{"compound": "SiMe3(NHSiMe3) adsorbed on bare monoclinic WO3(001)", "system": "molecularly adsorbed at 0.92 per nm²", "method": "r²SCAN+rVV10", "remark": "the gap nearly closes, so it's sensitive to the cell and method; at best metastable, as a reacted form is lower in r2SCAN+rVV10", "net Bader charge on the adsorbate [e]": 0.13, "vacuum level shift on adsorption [eV]": -0.57}
{"compound": "gaseous AlF2⁻", "system": "anion of: aluminium difluoride", "method": "ωB97M-V//ωB97X-D3(BJ)", "ground-state spin multiplicity": 1}
{"compound": "Rh_Ni in NiSi(111) (Ni/Si-terminated, site depth 1.7 Å)", "system": "axes chosen so that b < a < c", "method": "rev-vdW-DF2", "height of Rh above the clean surface's top atoms [Å]": -1.55, "displacement of Rh from the lattice site [Å]": 0.14, "distance from Rh to the nearest Si [Å]": 2.34, "distance from Rh to the nearest Ni [Å]": 2.70, "Bader charge of Rh [e]": -1.10, "largest displacement of a host atom [Å]": 0.25}
{"compound": "GaAs", "system": "Y_Ga defect, charge 0, atom: Ga with 4 As at 2.43 to 2.46 Å, 4.1 Å from the defect", "method": "r²SCAN ΔSCF", "remark": "such values missed their lab check, which had only other elements; one k-point can split like atoms by about 0.3 eV", "core-level Ga 2p binding-energy shift (relative to the perfect crystal) [eV]": 0.00, "initial-state part of the Ga 2p shift (relative to the perfect crystal) [eV]": 0.01, "final-state (screening) part of the Ga 2p shift (relative to the perfect crystal) [eV]": -0.01}
{"compound": "InGaZnO4 (amorphous)", "system": "O atom (bonded to 2 In, 1 Ga and 1 Zn; 2.71 Å from the defect) at an O vacancy (charge 0; the missing O was bonded to 2 In and 1 Ga; nearest metals In at 1.9 Å, In at 1.9 Å, Ga at 3.0 Å, In at 3.1 Å and Ga at 3.5 Å)", "method": "HSE06 on r²SCAN geometries", "remark": "such values missed their lab check; a learned potential made the glass", "quadrupole coupling C_Q of ¹⁷O [MHz]": 5.04}
{"compound": "amorphous In-Ga-Zn oxide (In:Ga:Zn = 2:3:1)", "system": "Ga atom (neighbours O at 1.82, 1.84 and 1.84 Å; nearest metal Ga at 3.16 Å; 1.8 Å from the defect) with the most spin in its sphere at an O vacancy (charge +1; the missing O was bonded to 1 In and 2 Ga; nearest metals Ga at 1.8 Å, In at 2.1 Å, Ga at 2.6 Å, Ga at 3.4 Å and Ga at 3.7 Å)", "method": "HSE06 on r²SCAN geometries", "remark": "not checked against measurements; a learned potential made the glass; this method's Ga and In couplings were 30 to 70% too small in two measured radicals; the isotropic part lacks core polarization; this form is never the stable one in HSE06", "isotropic ⁶⁹Ga hyperfine coupling [MHz]": 923, "principal ⁶⁹Ga hyperfine value (smallest in size) [MHz]": 875, "principal ⁶⁹Ga hyperfine value (middle in size) [MHz]": 877, "principal ⁶⁹Ga hyperfine value (largest in size) [MHz]": 1019}
{"compound": "gaseous Mn(MeCp)(CO)2", "system": "name: dicarbonyl(methylcyclopentadienyl)manganese", "method": "PBE0-D3(BJ)//ωB97X-D3(BJ)", "remark": "a ground state's spin is unsure", "adiabatic ionization energy [eV]": 6.62}
{"compound": "bare hexagonal La2O3(0001)", "system": "surface O atom (bonded to 4 La; 0.7 Å below the adsorbate-free surface's top heavy atom) beside reacted MeOH (split into CH3O (on La) and H (on La and O)), coverage 0.83 per nm²", "method": "r²SCAN ΔSCF on r²SCAN+rVV10 geometries", "remark": "its lab check passed, but had no case like this; the substrate's O line converged slowly; other products may be lower", "initial-state part of the O 1s shift (relative to the substrate's own line) [eV]": -0.18}
{"compound": "bare Mo(110) surface", "system": "reaction ZnEt2 → ZnC2H5* + C2H5* (ZnEt2 = diethylzinc), 1.12 nm² surface unit cell", "method": "rev-vdW-DF2//r²SCAN+rVV10", "remark": "r2SCAN+rVV10 missed its lab check on barriers; from a constrained structure, not a true saddle", "activation barrier (from the adsorbed state) [eV]": 1.95, "transition-state energy (relative to the separated reactants) [eV]": 0.28}
{"compound": "Ir", "space_group": "#225", "system": "sheared along [110] on (001), cell otherwise free to relax", "method": "r2SCAN meta-GGA", "remark": "past the first instability in r2SCAN", "true shear stress (at 10.5% shear strain) [GPa]": 25.8, "true shear stress (at 14% shear strain) [GPa]": 31.0, "true shear stress (at 17.5% shear strain) [GPa]": 33.0, "true shear stress (at 21% shear strain) [GPa]": 32.1}
{"compound": "TaC", "space_group": "Fm-3m", "system": "W on Ta's site", "method": "r2SCAN meta-GGA", "Bader charge of W [e]": 1.63, "magnetic moment of W [μB]": 0.0, "relaxation volume [Å³]": -1.5, "shortest W-C distance [Å]": 2.22}
{"compound": "neutral hydrolysis of the Ge–H bond of SiGe in aqueous media (cluster model: Ge(SiH3)F2–H)", "system": "+3 explicit H2O, pure H2O, associative", "method": "ωB97M-V/C-PCM//B3LYP-D4", "remark": "this method missed its lab check", "Gibbs energy of the reactant complex relative to the separated reactants (25 °C) [kJ/mol]": 18.6, "Gibbs energy of the first transition state relative to the separated reactants (Ge-O forms and H transfer, 25 °C) [kJ/mol]": 60.0, "Gibbs energy of the intermediate relative to the separated reactants (adduct, 25 °C) [kJ/mol]": 40.2, "Gibbs energy of the second transition state relative to the separated reactants (Ge-H breaks and H transfer, 25 °C) [kJ/mol]": 118.7, "Gibbs energy of the product complex relative to the separated reactants (25 °C) [kJ/mol]": -2.0}
{"compound": "bare C54-TiSi2(001)", "system": "reaction Hf(NMe2)4 → Hf(NMe2)3* + NMe2* (Hf(NMe2)4 = tetrakis(dimethylamido)hafnium), 1.57 nm² cell, gas at 10 Pa", "method": "transition-state theory on r²SCAN+rVV10", "remark": "this method missed its lab check on sticking probabilities; the slab has a lower form", "Arrhenius activation energy of the reaction from the adsorbed state (250 °C) [eV]": 0.67, "log10 of the prefactor of the reaction from the adsorbed state in s⁻¹ (250 °C)": 12.7, "log10 of the rate constant of the reaction from the adsorbed state in s⁻¹ (250 °C)": 6.3, "log10 of the reverse rate constant in s⁻¹ (250 °C)": 4.3, "log10 of the forward rate per site in s⁻¹, ignoring the reverse reaction (250 °C)": 4.1}
{"compound": "otherwise adsorbate-free GaN(10-10) surface", "system": "reaction Zn(C2H5)2(g) + NH2* → NH(ZnC2H5)* + C2H6(g) (exchange with a surface group; the two bonds swap partners) at a surface Ga atom, next to an H-covered N atom, in-plane cell area 1.32 nm²", "method": "rev-vdW-DF2//r²SCAN+rVV10", "remark": "not checked against measurements", "adsorption energy before reaction (negative if bound) [eV]": -0.95, "reaction energy (from the separated reactants to the separated products) [eV]": -1.41, "reaction energy (from the separated reactants to the adsorbed products, before desorption) [eV]": -1.71, "desorption energy of the gaseous product [eV]": 0.30}
{"compound": "decomposition of surface-bound OBO to surface-bound BO and oxygen adatom on Rh(211)", "method": "harmonic transition-state theory on r²SCAN+rVV10//rev-vdW-DF2", "remark": "the same calculation in rev-vdW-DF2 missed its lab check on barriers; the barrier may be too low, as DFT didn't follow the whole path; the slab's lower magnetic state isn't used", "log10 of the forward rate constant in s⁻¹ (200 °C)": -3.3, "log10 of the forward rate constant in s⁻¹ (300 °C)": -0.5, "log10 of the forward rate constant in s⁻¹ (400 °C)": 1.5, "log10 of the backward rate constant in s⁻¹ (300 °C, per site at unit coverages)": 2.3}
{"compound": "ZnSe", "system": "Li_i defect, chemical potentials referenced to the elemental phases", "method": "rev-vdW-DF2 with HSE06 band edges", "remark": "a lower state may be missing; not checked against measurements", "formation energy with Fermi level in mid gap [eV]": -0.90, "most stable charge with Fermi level in mid gap [e]": 1}
{"compound": "interstitial F at the Σ3 (111)[1-10] symmetric tilt grain boundary in CsCl-type RhAl", "system": "most stable site, one solute atom per 0.61 nm²", "method": "r2SCAN meta-GGA", "shortest F-Al distance from the solute [Å]": 1.78, "Voronoi volume of the F solute [Å³]": 12.0}
{"compound": "amorphous Al2O3 with 7.2 OH per 100 Å² of surface", "system": "reaction iPrOH → OiPr* + H* (by O-H scission; iPrOH = isopropanol), in-plane cell area 1.11 nm², pressure of the gas 10 Pa", "method": "transition-state theory on rev-vdW-DF2//r²SCAN+rVV10", "remark": "this method missed its lab check on sticking probabilities; one patch of a glass that a learned potential made; the product can fall back, so it assumes a further step that takes 1 s; the product is barely a minimum; the slab has a lower form; with estimated vibrations", "log10 of the net rate per site in s⁻¹, ignoring competing reactions (150 °C)": -7.3, "log10 of the net rate per site in s⁻¹, ignoring competing reactions (250 °C)": -8.6, "log10 of the net rate per site in s⁻¹, ignoring competing reactions (350 °C)": -9.4, "log10 of the net rate per site in s⁻¹, ignoring competing reactions (450 °C)": -10.0}
{"compound": "YRu2Si2", "space_group": "#139", "method": "RPBE + Boltzmann transport", "remark": "the same calculation in r2SCAN missed its lab check", "phonon-limited resistivity at 673 K (along a) [μΩ cm]": 49.6, "phonon-limited resistivity at 673 K (along c) [μΩ cm]": 29.4, "phonon-limited resistivity at 673 K (averaged over directions) [μΩ cm]": 40.3}
{"compound": "NH3 on InP(100)(2×2) terminated by P dimers carrying one H per dimer", "system": "molecularly adsorbed at 0.72 per nm²", "method": "rev-vdW-DF2//r²SCAN+rVV10", "remark": "not checked against measurements", "adsorption energy (negative if bound) [eV]": -0.41}
{"compound": "vacancy on an N site in a stack of m-HfO2(001) with TiN(111) electrodes on both sides", "system": "1.1 Å into the electrode, measured from interface 1, bonded to 6×Ti, 6.3×10¹³/cm²", "method": "r2SCAN meta-GGA", "remark": "one site in one model; not checked against measurements", "formation energy at the electrode's Fermi level (against N2 molecules) [eV]": 3.65}
{"compound": "gas-phase reaction [In(NCO)3]2 → 2 In(NCO)3", "method": "a collision-limit estimate on PBE0-D3(BJ)", "remark": "not checked against measurements", "log10 of an upper bound on the high-pressure rate constant in s⁻¹ (200 °C)": 0.2, "log10 of an upper bound on the high-pressure rate constant in s⁻¹ (300 °C)": 3.4, "log10 of an upper bound on the high-pressure rate constant in s⁻¹ (400 °C)": 5.7}
{"compound": "O-vacancy defect near the interface of an amorphous ZrO2 film on amorphous Al2O3", "system": "0.1 Å into the amorphous Al2O3 from interface 1, total charge +1, reaction: H in the O vacancy → the vacancy + H on a nearby anion", "method": "HISS + transition-state theory with a kT/h prefactor", "remark": "one path at one site in one model; an end point may not be fully relaxed; not checked against measurements", "log10 of the zero-point-corrected reverse rate per second (at 125 °C)": 5.2, "log10 of the zero-point-corrected reverse rate per second (at 400 °C)": 8.6}
{"compound": "gaseous ZrF3", "method": "ωB97X-D3(BJ)", "dipole moment [D]": 0.03}